Calculated properties

## zinc-blende SiGe (space group F-43m), interstitial B, an ordered alloy, charge 0, spin 1/2, about Cs symmetry, nucleus: Ge with 1 B at 1.98 Å and 2 Si at 2.32 Å, with the most spin
HSE06 results
remark: this charge is never the stable one; the isotropic part lacks core polarization
⁷³Ge principal hyperfine coupling constant of smallest magnitude: -47.2 MHz
germanium-73 hyperfine tensor eigenvalue with the middle absolute value: -48.1 MHz
largest-magnitude principal value of the ⁷³Ge hyperfine tensor: -114 MHz

## SiMe3(OEt) adsorbed on Mo(110), with half a layer of O in threefold hollows (2×1), intact molecule, surface coverage 0.89 nm^-2
rev-vdW-DF2 results
remark: not checked against measurements; at best metastable, as a reacted form is lower in r2SCAN+rVV10
adsorption energy, negative when adsorption is favourable: -0.73 eV

## ZnInGaO4 (space group R3m), P_Ga
HSE06 + a hydrogenic model with r2SCAN's band mass results
remark: the host's gap may be too narrow
E(+/2+) - E_VBM: 2.93 eV
E_CBM - E(+/2+): 0.11 eV
E(0/+) - E_VBM: 3.01 eV
E_CBM - E(0/+): 0.03 eV

## isolated neutral Cu–In atom pair, screened-to-unscreened ratio of the internuclear potential, for the lowest state found
scalar-relativistic r2SCAN results
remark: not checked against measurements
screening function at r = 1.3 Å: 0.00250
screening function at r = 1.4 Å: 0.00168
screening function at r = 1.5 Å: 0.00111
screening function at r = 1.6 Å: 0.000696
screening function at r = 1.8 Å: 0.000187
screening function at r = 2 Å: -7.37e-05

## the gas-phase protolysis Al(CH3)2Cl + HCOOH → Al(HCOO)(CH3)2 + HCl
transition-state theory with Eckart tunneling on r2SCAN-D4//ωB97X-D3(BJ) results
remark: the same calculation in ωB97M-V missed its lab check on rates; overstated, as the saddle lies below the reactants
log10 rate constant (cm3 molecule-1 s-1, 100 °C, high-P limit): -11.8
log10 rate constant (cm3 molecule-1 s-1, 200 °C, high-P limit): -12.3
log10 rate constant (cm3 molecule-1 s-1, 300 °C, high-P limit): -12.5
log10 rate constant (cm3 molecule-1 s-1, 400 °C, high-P limit): -12.6

## bare Pt(111), reaction EtOH → OEt* + H* (by O-H scission; EtOH = ethanol), 1.07 nm² cell
RPBE//r2SCAN+rVV10 results
remark: not checked against measurements; its electronic state is in doubt
reaction energy before product desorption, relative to the separated reactants, with the surface annealed: 1.11 eV

## the reaction SiH2CH2CHCH2* → SiHCH2CHCH2* + H* on Ni/Si-terminated NiSi(111)
harmonic transition-state theory on optB88-vdW//rev-vdW-DF2 results
remark: the same calculation in rev-vdW-DF2 missed its lab check on barriers; the surface itself rearranges; the barrier may be too low, as DFT didn't follow the whole path
log10 of the reverse rate constant in s⁻¹ at 300 °C, per site at unit coverages: 3.9

## c-BN, Al_i
HSE06 results
remark: a lower state may be missing; the guest may have taken a host atom's site; a further charge may be stable; this method missed its lab check
maximum stable charge state, q_max: 3 e
lowest thermodynamically stable charge state: -1 e